Simulation summary

According to r2SCAN+rVV10, monoclinic Ni₂VPO₇ (space group Cm, #8) has a maximum spin magnetic moment on a single atom of 1.699 Bohr magnetons.